Computed values

missing O atom near the interface of amorphous Al2O3 with amorphous InGa3Zn2O8 (1.6 Å from interface 2 in a-InGa3Zn2O8, coordinated by 1 Ga and 2 Zn) was studied in HISS (remark: one site in one model; shallow levels aren't counted; includes a wider rearrangement of the stack; a lower structure may be missing), where its only stable charge state within the gap of amorphous InGa3Zn2O8 equals 2 e.

oxygen vacancy with incorporated fluorine near the interface between amorphous HfO2 and the amorphous InGa3Zn2O8 beneath it (0.7 Å deep in a-InGa3Zn2O8, measured from interface 2) was studied in HISS (remark: one site in one model; shallow levels aren't counted), where its only stable charge state within the gap of amorphous InGa3Zn2O8 equals 1 e.